Relaxed structures from a DFT study of these cases:
- Si on Ga's site with added H near the interface of Si3N4 on the polar faces of GaN
- Si on Ga's site near the interface of Si3N4 on the polar faces of GaN

They can include metastable forms and reference structures, such as a clean host or a free molecule. Learned potentials proposed many of the starting structures, and made any amorphous part.

A periodic cell (Ga74H22N146Si51, charge +1, net moment 1 μB), relaxed in r2SCAN:
293
Lattice="11.4786 0 0 -0.4415 11.4701 0 -0.2932 -0.2245 23.9293" pbc="T T T"
H 7.262 10.277 0.013
N 10.163 1.222 0.436
N 0.034 6.62 0.537
N 9.184 4.394 0.677
N 1.692 0.421 0.832
N 6.998 1.953 0.791
N 3.843 2.704 0.834
N 0.765 3.557 0.831
N 6.136 4.969 0.76
N 2.175 8.844 0.821
N 10.545 9.624 0.774
N 4.306 11.08 0.774
N 3.064 5.762 0.859
N 8.309 7.342 0.923
N 5.27 8.065 0.889
N 7.424 10.39 1.003
Ga 8.742 2.488 1.244
Ga 0.409 1.668 1.347
Ga 10.139 7.828 1.339
Ga 9.238 10.96 1.306
Ga 6.535 0.259 1.436
Ga 3.378 0.89 1.447
Ga 5.696 3.159 1.402
Ga 10.952 4.862 1.411
Ga 4.758 6.249 1.411
Ga 1.791 7.016 1.351
Ga 0.85 10.17 1.373
Ga 2.587 4.073 1.46
Ga 7.849 5.547 1.455
Ga 3.924 9.326 1.484
Ga 7.003 8.601 1.551
N 0.365 1.724 3.327
N 8.805 2.488 3.264
N 10.974 4.812 3.331
N 1.704 7.072 3.339
N 10.115 7.828 3.303
N 0.828 10.106 3.35
N 9.229 10.921 3.288
N 6.544 0.178 3.393
N 3.485 0.931 3.397
N 5.663 3.243 3.364
N 2.579 3.985 3.405
N 7.883 5.529 3.376
N 4.825 6.3 3.384
N 3.921 9.347 3.406
N 7.011 8.596 3.457
Ga 7.022 1.978 3.948
Ga 1.693 0.434 3.972
Ga 10.102 1.219 3.979
Ga 3.911 2.716 4.02
Ga 0.811 3.491 3.988
Ga 9.22 4.249 3.975
Ga 6.112 5.01 4.014
Ga 3.033 5.79 3.973
Ga -0.038 6.58 3.995
Ga 8.357 7.315 4
Ga 2.134 8.843 4.007
Ga 10.542 9.631 3.956
Ga 7.467 10.41 3.997
Ga 4.355 11.141 4.045
Ga 5.24 8.067 4.052
N 1.704 0.438 5.948
N 10.107 1.2 5.946
N 7.021 1.965 5.924
N 0.82 3.487 5.949
N 9.228 4.251 5.933
N 3.033 5.784 5.944
N -0.045 6.55 5.943
N 8.349 7.317 5.945
N 10.546 9.623 5.918
N 3.916 2.719 5.975
N 6.129 5.008 5.962
N 5.245 8.076 5.994
N 2.148 8.849 5.962
N 7.469 10.39 5.956
N 4.358 11.139 5.994
Ga 10.12 7.843 6.545
Ga 6.575 0.187 6.589
Ga 3.46 0.942 6.613
Ga 0.394 1.706 6.61
Ga 8.777 2.465 6.575
Ga 5.688 3.217 6.584
Ga 2.589 3.999 6.585
Ga 10.993 4.764 6.581
Ga 7.899 5.527 6.555
Ga 4.796 6.276 6.583
Ga 1.723 7.063 6.582
Ga 7.024 8.604 6.571
Ga 3.91 9.353 6.601
Ga 0.829 10.131 6.592
Ga 9.235 10.887 6.594
N 8.777 2.461 8.531
N 5.684 3.211 8.543
N 2.592 3.992 8.548
N 11.007 4.766 8.55
N 7.901 5.539 8.51
N 4.799 6.263 8.538
N 1.721 7.063 8.542
N 10.128 7.846 8.483
N 7.031 8.598 8.54
N 3.915 9.337 8.549
N 6.571 0.171 8.556
N 3.465 0.937 8.579
N 0.408 1.699 8.588
N 0.845 10.123 8.565
N 9.25 10.869 8.56
Ga 9.222 4.254 9.123
Ga 6.141 4.992 9.134
Ga -0.051 6.575 9.118
Ga 8.381 7.324 9.078
Ga 5.249 8.056 9.108
Ga 10.108 1.191 9.195
Ga 7.014 1.953 9.188
Ga 3.91 2.724 9.202
Ga 0.849 3.482 9.226
Ga 3.023 5.771 9.176
Ga 2.154 8.84 9.207
Ga 10.579 9.6 9.206
Ga 7.479 10.394 9.186
Ga 4.348 11.123 9.177
Ga 1.719 0.413 9.269
N 10.087 1.196 11.127
N 9.21 4.295 11.056
N 6.167 4.983 11.093
N 3 5.783 11.129
N -0.142 6.666 11.092
N 8.516 7.38 11.06
N 5.293 8.013 11.061
N 4.314 11.077 11.127
N 7.01 1.942 11.159
N 3.903 2.736 11.166
N 0.838 3.516 11.222
N 2.188 8.807 11.169
N 10.626 9.436 11.185
N 7.473 10.385 11.163
N 1.719 0.381 11.271
Ga 10.964 4.823 11.65
Ga 7.054 8.578 11.56
Ga 8.796 2.499 11.727
Ga 7.905 5.578 11.688
Ga 4.802 6.226 11.671
Si 10.133 7.838 11.683
Ga 3.966 9.265 11.725
Ga 6.522 0.142 11.753
Ga 3.503 0.937 11.841
Ga 5.683 3.201 11.76
Ga 1.69 7.045 11.795
Ga 0.352 1.682 11.855
Ga 2.604 4.027 11.913
Ga 0.925 10.049 12.001
Ga 9.259 10.904 11.954
H 0.244 1.589 13.396
N 10.023 7.758 13.44
H 3.847 1.158 13.463
N 6.973 8.249 13.541
N 6.099 0.023 13.585
N 8.9 2.966 13.574
N 10.789 5.182 13.576
N 8.069 5.795 13.619
N 5.016 6.075 13.575
N 1.42 7.113 13.714
N 4.06 8.672 13.737
N 5.542 3.156 13.816
N 2.931 4.272 13.786
H 6.985 9.207 13.889
H -0.04 4.502 14.017
N 1.546 9.798 13.959
H 6.512 3.365 14.078
Si 9.133 4.577 14.083
Si 8.46 7.389 14.122
H 4.27 9.607 14.124
N 8.923 0.126 14.151
Si -0.184 6.802 14.226
Si 5.408 7.554 14.218
Si 4.538 4.621 14.339
Si 5.447 1.35 14.546
H 0.422 2.659 14.452
Si 2.371 8.337 14.482
H 9.254 11.066 14.587
Si 7.338 -0.127 14.752
Si 8.754 1.792 14.812
N 0.533 3.404 15.148
Si 0.863 10.604 15.241
Si 2.16 3.897 15.257
N 7.115 1.509 15.351
N 1.479 0.811 15.499
N 9.199 4.357 15.747
N 10.647 10.643 15.688
N 3.36 2.716 15.826
N 8.492 7.925 15.785
N 4.581 0.413 15.907
N 5.698 7.649 15.897
N 6.531 10.168 15.909
N 10.06 1.875 15.975
N -0.4 6.813 15.967
N 4.693 4.816 16.067
Si 10.608 3.48 16.186
N 2.803 8.034 16.156
Si -0.144 0.81 16.289
Si 2.974 1.163 16.289
H 9.025 5.13 16.377
N 1.941 5.26 16.373
Si 7.038 8.604 16.446
Si 9.808 7.611 16.88
Si 4.366 7.915 16.909
N 1.284 10.028 16.882
Si 5.213 10.851 16.93
H 6.373 2.036 17.036
Si 4.519 3.325 16.976
Si 0.494 5.764 17.137
Si 3.434 5.382 17.188
Si -0.364 10.207 17.305
N 4.232 9.549 17.548
N 11.07 4.237 17.611
Si 2.491 9.157 17.604
N 5.66 2.334 17.715
H 6.8 6.04 17.821
N 2.547 1.36 17.928
N 10.297 8.921 17.933
N -0.152 0.317 18.01
N 9.38 6.449 18.05
N 4.061 6.68 18.088
N 7.098 8.757 18.143
N 6.831 0.101 18.156
N 3.47 3.993 18.179
H 1.988 0.629 18.342
H 8.747 2.146 18.65
N 0.594 6.761 18.562
Si 7.918 5.989 18.778
Si 2.651 2.731 18.939
Si 7.363 10.359 18.876
Si 5.9 1.267 19.142
N 9.644 2.21 19.125
Si 10.06 3.888 19.055
N 8.352 4.427 19.319
Si 10.555 6.517 19.347
N 2.091 8.845 19.331
Si 10.355 0.685 19.427
N 8.967 10.672 19.497
Si 10.098 9.296 19.644
Si 6.496 8.115 19.719
Si 4.269 6.264 19.82
N 4.964 -0.072 19.94
Si 1.591 7.265 19.936
N 1.277 3.026 19.963
N 3.799 2.298 20.116
N 10.922 4.991 20.066
N 5.418 4.892 20.153
N 7.493 6.85 20.234
N 2.552 5.855 20.255
N 9.886 7.765 20.3
N 4.886 7.913 20.258
N 6.63 9.746 20.306
N 6.396 2.467 20.353
Si 7.112 4.032 20.425
N 2.132 0.314 20.504
Si 1.115 4.652 20.61
N -0.04 9.884 20.595
Si 1.707 10.06 20.584
Si 4.891 3.359 20.75
Si 3.766 0.736 20.79
Si 4.769 9.73 20.796
N 10.982 0.927 21.135
Si 1.122 1.592 21.056
H -0.398 10.698 21.112
Si 8.689 7.362 21.464
H 0.153 8.228 21.514
N 0.694 7.363 21.551
N 3.129 9.867 21.669
Si 7.252 10.09 21.909
N 8.356 0.279 22.141
N 7.363 4.294 22.162
N 0.768 4.825 22.316
N 8.198 8.74 22.306
N 4.518 3.628 22.408
N 9.541 6.021 22.357
N 5.522 10.138 22.392
H 7.557 0.817 22.497
N 4.075 0.93 22.465
Si 9.798 1.251 22.499
N 1.675 2.296 22.533
N 10.121 3.027 22.513
H 5.496 6.11 22.56
Si -0.169 6.232 22.644
Si 8.968 4.387 22.83
Si 5.788 4.712 22.94
Si 3.429 2.397 23.043
Si 0.38 3.346 23.04
Si 4.046 10.819 22.954
H 1.943 8.62 23.728
H 10.182 9.384 23.682
H 7.959 7.264 23.84
H 5.015 7.891 23.798

A periodic cell (Ga74H22N146Si51), relaxed in r2SCAN:
293
Lattice="11.4786 0 0 -0.4415 11.4701 0 -0.2932 -0.2245 23.9293" pbc="T T T"
H 7.249 10.285 0.008
N 10.162 1.22 0.435
N 0.033 6.616 0.537
N 9.183 4.391 0.677
N 1.693 0.418 0.826
N 6.996 1.951 0.784
N 3.842 2.701 0.835
N 0.765 3.554 0.831
N 6.134 4.966 0.761
N 2.175 8.841 0.814
N 10.543 9.62 0.768
N 4.306 11.078 0.773
N 3.065 5.759 0.85
N 8.306 7.339 0.918
N 5.267 8.062 0.882
N 7.421 10.389 0.997
Ga 8.739 2.485 1.246
Ga 0.409 1.664 1.346
Ga 1.792 7.013 1.348
Ga 10.137 7.825 1.337
Ga 9.236 10.957 1.302
Ga 6.534 0.259 1.438
Ga 3.378 0.887 1.447
Ga 5.696 3.156 1.404
Ga 10.95 4.858 1.41
Ga 4.756 6.247 1.412
Ga 0.849 10.167 1.368
Ga 2.588 4.072 1.461
Ga 7.847 5.544 1.454
Ga 7 8.6 1.544
Ga 3.924 9.324 1.482
N 0.365 1.722 3.32
N 8.802 2.485 3.259
N 10.972 4.808 3.326
N 1.706 7.07 3.331
N 10.112 7.823 3.297
N 0.827 10.103 3.341
N 9.227 10.919 3.279
N 6.542 0.178 3.389
N 3.486 0.929 3.394
N 5.663 3.241 3.363
N 2.58 3.985 3.402
N 7.879 5.525 3.37
N 4.824 6.299 3.382
N 7.006 8.595 3.446
N 3.921 9.346 3.4
Ga 1.693 0.432 3.969
Ga 10.101 1.217 3.975
Ga 7.02 1.974 3.956
Ga 3.911 2.714 4.022
Ga 0.811 3.488 3.987
Ga 9.217 4.246 3.975
Ga 6.108 5.008 4.018
Ga 3.033 5.79 3.979
Ga -0.036 6.576 3.989
Ga 8.349 7.313 3.994
Ga 2.135 8.84 4.004
Ga 10.541 9.628 3.951
Ga 7.464 10.407 3.994
Ga 5.239 8.067 4.056
Ga 4.356 11.138 4.051
N 1.706 0.438 5.935
N 10.106 1.2 5.933
N 7.019 1.96 5.925
N 0.823 3.486 5.941
N 9.224 4.249 5.927
N 3.035 5.787 5.945
N -0.04 6.543 5.929
N 8.335 7.312 5.93
N 10.542 9.618 5.906
N 7.466 10.389 5.944
N 3.916 2.72 5.971
N 6.124 5.007 5.962
N 5.243 8.078 5.993
N 2.151 8.846 5.95
N 4.361 11.136 5.994
Ga 10.11 7.827 6.518
Ga 6.579 0.181 6.607
Ga 3.462 0.941 6.615
Ga 0.393 1.704 6.606
Ga 8.776 2.461 6.58
Ga 5.687 3.215 6.593
Ga 2.591 4.001 6.588
Ga 10.991 4.759 6.577
Ga 7.894 5.524 6.558
Ga 4.797 6.281 6.596
Ga 1.722 7.067 6.588
Ga 7.021 8.608 6.58
Ga 3.906 9.351 6.615
Ga 0.832 10.129 6.579
Ga 9.228 10.888 6.586
N 10.109 7.808 8.436
N 8.776 2.457 8.528
N 5.685 3.21 8.546
N 2.598 4.003 8.545
N 11.002 4.755 8.538
N 7.893 5.53 8.508
N 4.802 6.275 8.546
N 1.718 7.073 8.545
N 7.029 8.609 8.537
N 0.845 10.127 8.532
N 9.25 10.874 8.534
N 6.584 0.162 8.567
N 3.471 0.94 8.568
N 0.41 1.704 8.569
N 3.906 9.337 8.557
Ga 9.217 4.246 9.128
Ga 6.134 4.993 9.149
Ga -0.054 6.563 9.095
Ga 8.359 7.321 9.075
Ga 5.255 8.072 9.141
Ga 10.57 9.576 9.128
Ga 10.115 1.185 9.203
Ga 7.016 1.948 9.201
Ga 3.91 2.725 9.209
Ga 0.855 3.482 9.218
Ga 3.025 5.784 9.189
Ga 2.136 8.86 9.239
Ga 7.505 10.391 9.242
Ga 4.353 11.123 9.186
Ga 1.719 0.414 9.257
N 10.612 9.33 11.021
N 10.112 1.221 11.12
N 9.205 4.288 11.063
N 6.157 4.989 11.104
N 3.002 5.811 11.138
N -0.14 6.619 11.082
N 8.49 7.355 11.051
N 5.293 8.046 11.079
N 4.328 11.086 11.124
N 1.728 0.411 11.228
N 7.013 1.946 11.168
N 3.906 2.748 11.165
N 0.857 3.534 11.203
N 2.134 8.863 11.201
N 7.546 10.404 11.202
Si 10.12 7.799 11.532
Ga 10.966 4.797 11.638
Ga 8.805 2.482 11.735
Ga 7.895 5.576 11.69
Ga 4.809 6.259 11.697
Ga 7.052 8.631 11.687
Ga 3.935 9.284 11.741
Ga 6.555 0.125 11.758
Ga 3.503 0.935 11.838
Ga 0.376 1.696 11.839
Ga 5.681 3.201 11.769
Ga 1.686 7.084 11.791
Ga 2.614 4.046 11.91
Ga 0.761 10.134 12.054
Ga 9.483 10.907 12.074
H 3.785 1.147 13.447
H 0.315 1.691 13.382
N 10.03 7.831 13.437
N 6.069 0.029 13.578
N 8.911 2.955 13.591
N 10.8 5.2 13.575
N 8.139 5.801 13.607
N 5.008 6.103 13.596
N 6.967 8.266 13.565
N 1.435 7.119 13.726
N 4.067 8.684 13.749
H 10.229 8.828 13.661
N 5.535 3.163 13.829
N 2.928 4.281 13.792
H -0.018 4.525 14.023
N 1.574 9.785 14.019
H 6.505 3.372 14.087
Si 9.153 4.564 14.092
Si 8.336 7.415 14.126
H 4.278 9.628 14.115
N 8.91 0.12 14.178
Si 5.479 7.611 14.189
Si 4.537 4.65 14.34
Si -0.132 6.764 14.258
H 0.418 2.675 14.441
Si 2.406 8.345 14.502
Si 5.476 1.352 14.564
H 9.242 11.056 14.589
Si 6.88 11.274 14.714
Si 8.739 1.764 14.824
N 0.526 3.418 15.147
Si 2.16 3.895 15.258
Si 0.877 10.598 15.27
N 7.106 1.479 15.351
N 1.466 0.81 15.52
N 10.654 10.615 15.716
N 3.347 2.717 15.838
N 9.209 4.36 15.758
N 8.505 7.93 15.791
N 4.578 0.422 15.921
N 5.707 7.64 15.902
N 6.516 10.181 15.941
N 10.055 1.866 15.989
N -0.393 6.811 15.98
N 4.689 4.815 16.076
Si 10.61 3.469 16.192
N 2.811 8.021 16.183
Si -0.155 0.793 16.297
Si 2.97 1.162 16.295
H 9.052 5.145 16.376
N 1.941 5.256 16.384
Si 7.032 8.617 16.423
Si 9.805 7.61 16.889
Si 4.385 7.911 16.911
N 1.301 10.041 16.924
Si 5.215 10.856 16.938
H 6.366 2.032 17.038
Si 4.514 3.323 16.978
Si 3.438 5.385 17.193
Si 0.499 5.752 17.154
Si -0.347 10.2 17.333
N 11.072 4.227 17.622
Si 2.509 9.15 17.616
N 4.242 9.547 17.564
N 5.66 2.338 17.723
H 6.803 6.034 17.819
N 2.55 1.359 17.939
N -0.154 0.312 18.027
N 10.309 8.911 17.951
N 9.385 6.443 18.057
N 4.07 6.677 18.1
N 7.106 8.756 18.139
N 6.84 0.11 18.175
N 3.471 3.995 18.189
H 1.995 0.625 18.352
N 0.598 6.75 18.576
H 8.749 2.138 18.65
Si 7.919 5.985 18.778
Si 2.65 2.732 18.942
Si 7.365 10.355 18.875
Si 5.907 1.267 19.147
N 9.638 2.203 19.14
Si 10.059 3.882 19.062
N 8.351 4.424 19.324
N 2.098 8.834 19.347
Si 10.353 0.679 19.435
Si 10.556 6.511 19.355
N 8.968 10.664 19.511
Si 6.498 8.115 19.708
Si 10.099 9.289 19.655
Si 4.272 6.263 19.823
N 4.964 -0.071 19.947
Si 1.596 7.258 19.947
N 1.273 3.021 19.968
N 3.788 2.302 20.13
N 10.919 4.985 20.075
N 5.421 4.891 20.162
N 7.493 6.848 20.233
N 2.555 5.849 20.268
N 9.888 7.758 20.311
N 4.891 7.911 20.266
N 6.63 9.742 20.306
N 6.392 2.467 20.361
Si 7.109 4.031 20.428
N 2.133 0.307 20.513
Si 1.114 4.647 20.615
N -0.037 9.876 20.609
Si 1.711 10.052 20.592
Si 3.765 0.736 20.793
Si 4.888 3.358 20.754
Si 4.773 9.727 20.797
N 10.983 0.921 21.143
Si 1.123 1.587 21.058
H -0.394 10.694 21.121
Si 8.685 7.357 21.465
H 0.157 8.224 21.523
N 0.695 7.357 21.561
N 3.133 9.862 21.678
Si 7.253 10.085 21.907
N 8.357 0.275 22.143
N 7.362 4.292 22.166
N 0.767 4.821 22.32
N 8.197 8.735 22.308
N 4.517 3.627 22.413
N 9.539 6.016 22.36
N 5.526 10.137 22.395
H 7.558 0.809 22.507
N 4.075 0.928 22.469
Si 9.798 1.247 22.502
N 1.675 2.292 22.536
N 10.12 3.024 22.514
H 5.497 6.108 22.562
Si -0.171 6.227 22.648
Si 8.966 4.383 22.832
Si 5.787 4.71 22.942
Si 3.428 2.395 23.044
Si 0.379 3.342 23.041
Si 4.049 10.816 22.954
H 1.945 8.616 23.722
H 10.179 9.379 23.676
H 7.958 7.26 23.836
H 5.009 7.886 23.791

A periodic cell (Ga74H22N146Si51), relaxed in r2SCAN:
293
Lattice="11.4786 0 0 -0.4415 11.4701 0 -0.2932 -0.2245 23.9293" pbc="T T T"
H 7.247 10.288 0.01
N 10.163 1.221 0.436
N 0.034 6.618 0.535
N 9.183 4.392 0.678
N 1.693 0.42 0.826
N 6.996 1.953 0.785
N 3.842 2.703 0.835
N 0.766 3.556 0.83
N 6.134 4.968 0.76
N 3.066 5.762 0.849
N 2.176 8.843 0.814
N 10.544 9.622 0.767
N 4.307 11.08 0.776
N 8.306 7.341 0.918
N 5.267 8.064 0.883
N 7.421 10.392 0.998
Ga 8.739 2.487 1.247
Ga 0.41 1.666 1.347
Ga 1.793 7.016 1.347
Ga 10.137 7.827 1.336
Ga 9.236 10.959 1.302
Ga 6.534 0.261 1.439
Ga 3.378 0.889 1.448
Ga 5.696 3.158 1.404
Ga 10.951 4.86 1.409
Ga 4.756 6.249 1.412
Ga 0.85 10.169 1.368
Ga 2.588 4.075 1.46
Ga 7.847 5.546 1.454
Ga 7 8.602 1.544
Ga 3.923 9.325 1.484
N 0.367 1.727 3.321
N 8.803 2.49 3.26
N 10.973 4.812 3.325
N 1.707 7.074 3.33
N 10.113 7.827 3.296
N 0.829 10.106 3.341
N 9.228 10.922 3.278
N 6.542 0.181 3.39
N 3.487 0.933 3.395
N 5.663 3.245 3.364
N 2.581 3.99 3.401
N 7.88 5.529 3.371
N 4.824 6.303 3.383
N 7.006 8.599 3.446
N 3.921 9.349 3.402
Ga 10.542 9.632 3.95
Ga 1.694 0.435 3.97
Ga 10.102 1.221 3.973
Ga 7.021 1.978 3.955
Ga 3.91 2.719 4.021
Ga 0.813 3.493 3.986
Ga 9.218 4.251 3.974
Ga 6.109 5.013 4.019
Ga 3.033 5.795 3.98
Ga -0.034 6.58 3.988
Ga 8.35 7.317 3.994
Ga 2.134 8.844 4.007
Ga 7.464 10.411 3.993
Ga 5.239 8.071 4.057
Ga 4.356 11.141 4.052
N 1.707 0.442 5.936
N 10.109 1.206 5.931
N 7.019 1.964 5.924
N 0.826 3.494 5.941
N 9.227 4.255 5.927
N 3.035 5.795 5.947
N -0.037 6.549 5.927
N 8.335 7.318 5.93
N 10.543 9.624 5.903
N 7.467 10.393 5.942
N 3.916 2.726 5.971
N 6.125 5.013 5.964
N 5.242 8.084 5.995
N 2.149 8.853 5.953
N 4.361 11.139 5.996
Ga 10.112 7.834 6.516
Ga 6.581 0.183 6.606
Ga 3.463 0.946 6.614
Ga 0.396 1.711 6.603
Ga 8.778 2.465 6.574
Ga 5.688 3.218 6.589
Ga 2.594 4.01 6.59
Ga 10.995 4.768 6.575
Ga 7.896 5.53 6.558
Ga 4.797 6.288 6.597
Ga 1.722 7.074 6.595
Ga 7.021 8.614 6.58
Ga 3.904 9.356 6.619
Ga 0.829 10.135 6.587
Ga 9.23 10.893 6.584
N 10.111 7.816 8.431
N 8.777 2.462 8.522
N 5.687 3.212 8.545
N 2.604 4.015 8.549
N 11.007 4.767 8.536
N 7.897 5.536 8.512
N 4.803 6.282 8.549
N 7.028 8.616 8.537
N 0.837 10.136 8.54
N 9.25 10.882 8.528
N 6.586 0.164 8.567
N 3.475 0.947 8.566
N 0.416 1.715 8.564
N 1.718 7.084 8.552
N 3.901 9.341 8.562
Ga 9.227 4.248 9.112
Ga 6.132 4.996 9.135
Ga -0.057 6.58 9.108
Ga 8.366 7.336 9.073
Ga 5.254 8.08 9.144
Ga 10.56 9.578 9.142
Ga 10.122 1.191 9.191
Ga 7.018 1.949 9.195
Ga 3.911 2.731 9.207
Ga 0.859 3.493 9.215
Ga 3.025 5.798 9.198
Ga 7.512 10.396 9.243
Ga 4.353 11.127 9.182
Ga 1.722 0.423 9.261
Ga 2.127 8.874 9.257
N 8.476 7.354 11.047
N 10.549 9.338 11.028
N 10.127 1.232 11.106
N 9.22 4.283 11.056
N 6.165 4.985 11.1
N -0.146 6.643 11.081
N 5.287 8.052 11.086
N 4.333 11.088 11.121
N 1.745 0.442 11.226
N 7.017 1.941 11.164
N 3.913 2.762 11.169
N 0.865 3.556 11.198
N 3.011 5.832 11.154
N 2.108 8.89 11.216
N 7.564 10.404 11.204
Ga 10.979 4.821 11.629
Ga 7.916 5.58 11.588
Si 10.103 7.81 11.616
Ga 8.811 2.472 11.717
Ga 4.822 6.262 11.699
Ga 7.051 8.635 11.68
Ga 3.914 9.288 11.742
Ga 6.566 0.113 11.75
Ga 3.514 0.942 11.821
Ga 0.389 1.713 11.835
Ga 5.69 3.195 11.765
Ga 1.671 7.109 11.801
Ga 2.617 4.063 11.909
Ga 9.548 10.907 12.049
Ga 0.695 10.186 12.126
H 0.307 1.743 13.375
N 9.991 7.733 13.397
H 3.857 1.159 13.455
N 6.071 -0.024 13.565
N 8.891 2.928 13.584
N 10.759 5.185 13.568
N 8.073 5.777 13.636
N 5.118 6.059 13.609
N 6.978 8.252 13.563
N 1.403 7.114 13.73
N 5.538 3.143 13.828
N 2.933 4.299 13.795
N 4.059 8.639 13.751
H 7.096 5.585 13.902
H -0.061 4.512 14.02
N 1.614 9.791 14.045
H 6.511 3.309 14.103
Si 9.177 4.514 14.092
Si 8.426 7.533 14.11
H 4.261 9.584 14.119
N 8.924 0.073 14.162
Si -0.204 6.818 14.221
Si 5.485 7.613 14.199
Si 4.54 4.624 14.349
H 0.417 2.681 14.44
Si 5.452 1.302 14.535
Si 2.384 8.324 14.513
H 9.254 11.007 14.587
Si 6.884 11.24 14.699
Si 8.74 1.72 14.81
N 0.52 3.425 15.149
N 7.105 1.443 15.32
Si 2.154 3.904 15.261
Si 0.874 10.589 15.275
N 1.462 0.808 15.514
N 10.654 10.614 15.728
N 3.338 2.717 15.833
N 9.193 4.348 15.758
N 8.505 7.94 15.8
N 4.572 0.41 15.914
N 5.708 7.629 15.909
N 6.512 10.167 15.941
N 10.052 1.857 15.975
N -0.408 6.811 15.969
N 4.696 4.805 16.08
Si 10.603 3.459 16.196
N 2.807 8.008 16.194
Si -0.155 0.788 16.296
Si 2.964 1.158 16.289
H 9.072 5.156 16.357
N 1.944 5.255 16.39
Si 7.031 8.609 16.434
Si 9.811 7.618 16.89
Si 4.381 7.904 16.917
N 1.302 10.046 16.937
Si 5.213 10.849 16.934
H 6.359 2.013 17.027
Si 4.509 3.311 16.976
Si 0.492 5.761 17.137
Si 3.44 5.378 17.201
Si -0.346 10.204 17.341
N 11.062 4.229 17.616
Si 2.506 9.146 17.62
N 4.241 9.54 17.565
N 5.659 2.325 17.714
H 6.801 6.034 17.823
N 2.554 1.353 17.936
N -0.155 0.319 18.031
N 10.312 8.913 17.959
N 9.382 6.447 18.056
N 4.077 6.668 18.105
N 7.105 8.75 18.146
N 6.838 0.103 18.172
N 3.474 3.985 18.189
H 2.008 0.615 18.351
N 0.595 6.75 18.57
H 8.734 2.141 18.672
Si 7.918 5.987 18.779
Si 2.648 2.725 18.942
Si 7.365 10.351 18.878
Si 5.907 1.261 19.144
N 9.635 2.205 19.141
Si 10.056 3.883 19.06
N 8.349 4.425 19.322
Si 10.35 0.68 19.437
Si 10.555 6.512 19.352
N 2.099 8.83 19.351
N 8.967 10.664 19.514
Si 6.496 8.112 19.715
Si 10.099 9.289 19.661
Si 4.272 6.26 19.828
N 4.964 -0.073 19.948
Si 1.594 7.254 19.943
N 1.27 3.018 19.965
N 3.786 2.298 20.133
N 10.918 4.985 20.072
N 5.42 4.888 20.164
N 7.492 6.845 20.237
N 2.553 5.844 20.264
N 9.887 7.756 20.312
N 4.889 7.908 20.271
N 6.628 9.74 20.309
N 6.39 2.466 20.355
Si 7.107 4.031 20.427
N 2.132 0.304 20.513
Si 1.112 4.644 20.612
N -0.038 9.875 20.616
Si 1.71 10.049 20.595
Si 3.765 0.733 20.795
Si 4.888 3.354 20.753
Si 4.772 9.726 20.8
N 10.982 0.92 21.145
Si 1.122 1.585 21.058
H -0.393 10.694 21.126
Si 8.686 7.355 21.467
H 0.159 8.222 21.522
N 0.695 7.354 21.559
N 3.133 9.862 21.681
Si 7.253 10.084 21.909
N 8.357 0.274 22.146
N 7.361 4.289 22.165
N 0.766 4.819 22.318
N 8.197 8.733 22.309
N 4.517 3.624 22.413
N 9.539 6.014 22.361
N 5.526 10.136 22.398
H 7.559 0.807 22.514
N 4.075 0.927 22.47
Si 9.798 1.247 22.503
N 1.675 2.292 22.535
N 10.119 3.023 22.515
H 5.496 6.107 22.561
Si -0.171 6.226 22.646
Si 8.966 4.382 22.832
Si 5.787 4.709 22.941
Si 3.428 2.394 23.044
Si 0.379 3.341 23.04
Si 4.049 10.816 22.957
H 1.947 8.619 23.722
H 10.18 9.382 23.675
H 7.957 7.263 23.836
H 5.008 7.889 23.792
